DFT results

Crystal & Space group & Case & Method & Energy relative to the unstrained cell [meV/atom] & Mean in-plane stress, positive in tension [GPa] \\
\hline
HfSiO4 & I-4m2 & -1.5% biaxial strain in the (001) plane & RPBE & 4.998 & -4.553 \\